Calculated properties

Q: What does PBEsol give for rhombohedral ordered CdSe0.5Te0.5 (R-3m)?
A: The volume is 25 Å³ per atom.

Q: What does PET-OMAD-S (machine-learned potential) give for trigonal PtZnAl2 (P-3m1)?
A: The bulk modulus is 75 GPa.

Task: estimate the PBE+D3(BJ) result for trigonal ordered GaSe0.75S0.25 (P3m1) (-1.2% biaxial strain parallel to (0001)).
Answer: lowest optical phonon at the zone centre (negative if imaginary) 20.68 cm⁻¹

Task: estimate the r2SCAN result for TiVCN (R3m).
Answer: energy of formation -1.2 eV per atom

Task: estimate the vdW-DF-C09 result for orthorhombic IrAgCuIn (Pmmm) (-0.75% biaxial strain parallel to (001)).
Answer: volume 16 Å³ per atom

Q: What does PBEsol give for an isolated sheet of BiSb3Se6 (+1.5% in-plane biaxial strain)?
A: The energy relative to the unstrained cell is 3.318 meV/atom and the mean in-plane stress, positive in tension is 1.254 N/m.

Task: estimate the PBE result for rhombohedral ScBiAl2O6 (R3) (+2% biaxial strain parallel to (0001)).
Answer: mean electron mass 0.64 electron masses

Q: What does PBE give for B2NAs (R3m)?
A: The volume is 10 Å³ per atom.